Q: What does RPBE-D3//r²SCAN+rVV10 give for SiH(NMe2)3 adsorbed on amorphous Al2O3 with 7.2 F per nm² (coverage 0.90 per nm², intact) (remark: not checked against measurements; one small patch, and a learned potential made the glass; the surface is metastable, as it has a lower form)?
A: The adsorption energy (negative if bound) is -1.79 eV.

Q: What does DFT-r2SCAN give for a pair made of fluorine substituting for oxygen and a hydrogen interstitial defect in monoclinic HfO2 (space group P21/c, monoclinic) (O site with Hf coordination number 3 and average bond distance 2.08 Å, supercell moment 1 μB for charge +1, 0 μB for charge 0, metastable atomic arrangement for charge 0) (remark: one charge is never the lowest (negative U); such values missed their lab check)?
A: The lattice relaxation energy in charge state +1, starting from the relaxed structure of charge state 0 is 0.52 eV.